non-crystalline HfF₄, reaction Hf* + 4 F* + 2 HNMe2(g) → Hf vacancy + HfF2(NMe2)2(g) + 2 HF(g) at a top Hf atom (originally bonded to 6 F), 1.39 nm² surface cell by HSE06-D3(BJ)//r²SCAN+rVV10 (remark: r2SCAN+rVV10 missed its lab check on which materials etch; one site of one small amorphous model) => energy change of the overall reaction per etched atom 4.86 eV
CuCl₂ (bulk) (C2/m), etch reaction CuCl2(s) + pyridine(g) → CuCl2(py)(g) (py = pyridine) by HSE06-D3(BJ)//r²SCAN+rVV10 (remark: only r2SCAN+rVV10 has a lab check's verdict) => energy change of the overall reaction per etched atom 0.57 eV
bulk AlF3 (R-3c), etch reaction AlF3(s) + 2 H2(g) → AlH2F(g) + 2 HF(g) by ωB97M-V//r²SCAN+rVV10 (remark: only r2SCAN+rVV10 has a lab check's verdict) => energy change of the overall reaction per etched atom 6.51 eV
fluorinated monoclinic ZrO₂(1̄11) surface at a F coverage of 18.0 nm⁻², reaction Zr* + 4 F* + 2 Zn(C2H5)2(g) → Zr vacancy + ZrF2(C2H5)2(g) + 2 ZnF(C2H5)(g) at a top Zr atom (originally bonded to already come out onto the surface, 6.4 Å from its site, and has 6 F), reconstructed surface, 1.33 nm² cell by HSE06-D3(BJ)//r²SCAN+rVV10 (remark: r2SCAN+rVV10 missed its lab check on which materials etch; the surface has many rebuilt forms, and lower ones may exist; the surface is metastable, as it has a lower form) => energy change of the overall reaction per etched atom 4.81 eV
bulk Ru (P63/mmc), etch reaction Ru(s) + Hhfac(g) → Ru(hfac)(g) + 0.5 H2(g) by rev-vdW-DF2//r²SCAN+rVV10 (remark: only r2SCAN+rVV10 has a lab check's verdict; another spin state is close in energy) => energy change of the overall reaction per etched atom 4.91 eV
fluorinated anatase TiO2(101), with 10.3 F per nm², reaction Ti* + 4 F* + 3 HCl(g) → Ti vacancy + TiFCl3(g) + 3 HF(g) at a top Ti atom (originally bonded to 4 O and 2 F), 1.16 nm² cell by ωB97M-V//r²SCAN+rVV10 (remark: r2SCAN+rVV10 missed its lab check on which materials etch) => energy change of the overall reaction per etched atom 4.33 eV
InF3(01-12), reaction In* + 3 F* + 3 Ga(NMe2)3(g) → In vacancy + In(NMe2)3(g) + 3 GaF(NMe2)2(g) at a top In atom (originally bonded to 6 F), 1.17 nm² cell by RPBE//r²SCAN+rVV10 (remark: r2SCAN+rVV10 missed its lab check on which materials etch) => energy change of the overall reaction per etched atom 2.73 eV
MgCl2(10-14), reaction Mg* + 2 Cl* + 2 NMe3(g) → Mg vacancy + MgCl2(NMe3)2(g) at a top Mg atom (originally bonded to 5 Cl), 1.56 nm² cell by RPBE//r²SCAN+rVV10 (remark: not checked against measurements) => energy change of the overall reaction per etched atom 0.34 eV
NiF₂ surface with (110) orientation, reaction Ni* + 2 F* + 2 Sn(acac)2(g) → Ni vacancy + Ni(acac)2(g) + 2 SnF(acac)(g) at a top Ni atom (originally bonded to 5 F), 1.20 nm² surface cell by HSE06-D3(BJ)//r²SCAN+rVV10 (remark: r2SCAN+rVV10 missed its lab check on which materials etch; another spin state is close in energy) => energy change of the overall reaction per etched atom 3.20 eV
MgF2(110), reaction Mg* + 2 F* + SiH4(g) → Mg vacancy + MgHF(g) + SiH3F(g) at a top Mg atom (originally bonded to 5 F), 1.58 nm² cell by r²SCAN+rVV10 (remark: this method missed its lab check on which materials etch) => energy change of the overall reaction per etched atom 6.72 eV
(110) ZnF₂ with one additional ZnF₂ unit, reaction Zn* + 2 F* + 2 HCl(g) → ZnCl2(g) + 2 HF(g) at the added Zn atom (originally bonded to 5 F), 1.65 nm² surface cell by RPBE//r²SCAN+rVV10 (remark: r2SCAN+rVV10 missed its lab check on which materials etch) => energy change of the overall reaction per etched atom -0.50 eV
YF₃ surface with (010) orientation, reaction Y* + 3 F* + 2 Ga(NMe2)3(g) → Y vacancy + YF(NMe2)2(g) + 2 GaF(NMe2)2(g) at a top Y atom (originally bonded to 8 F), 1.66 nm² surface cell by ωB97M-V//r²SCAN+rVV10 (remark: r2SCAN+rVV10 missed its lab check on which materials etch) => energy change of the overall reaction per etched atom 8.16 eV
fluorinated α-Al₂O₃ (0001) surface with an F coverage of 10.2 nm⁻², reaction Al* + 3 F* + 2 SiI4(g) → Al vacancy + AlFI2(g) + 2 SiFI3(g) at a top Al atom (originally bonded to 3 F and 3 O), reconstructed surface, 1.37 nm² cell by ωB97M-V//r²SCAN+rVV10 (remark: r2SCAN+rVV10 missed its lab check on which materials etch; the starting site has a lower form; the surface has many rebuilt forms, and lower ones may exist) => energy change of the overall reaction per etched atom 4.08 eV
chlorinated monoclinic HfO2(-111), with 9.2 Cl per nm², reaction Hf* + 4 Cl* + 4 CH3OH(g) → Hf vacancy + Hf(OCH3)4(g) + 4 HCl(g) at a top Hf atom (originally bonded to 4 O and 3 Cl), 1.31 nm² cell by ωB97M-V//r²SCAN+rVV10 (remark: r2SCAN+rVV10 missed its lab check on which materials etch; includes the strain of a crowded layer; may include a rearrangement of the surface) => energy change of the overall reaction per etched atom 2.80 eV
fluorinated wurtzite ZnO(101̄0) with 11.9 F/nm², reaction Zn* + 2 F* + 2 Ga(NMe2)3(g) → Zn vacancy + Zn(NMe2)2(g) + 2 GaF(NMe2)2(g) at a top Zn atom (originally bonded to 4 F and 1 O), 1.34 nm² surface cell by HSE06-D3(BJ)//r²SCAN+rVV10 (remark: r2SCAN+rVV10 missed its lab check on which materials etch; the last uptake includes an O atom's return to its site; the surface is metastable, as it has a lower form) => energy change of the overall reaction per etched atom 2.41 eV
bulk MgO (Fm-3m), etch reaction MgO(s) + 2 HCl(g) + PMe3(g) → MgCl2(PMe3)(g) + H2O(g) by ωB97M-V//r²SCAN+rVV10 (remark: only r2SCAN+rVV10 has a lab check's verdict) => energy change of the overall reaction per etched atom 0.37 eV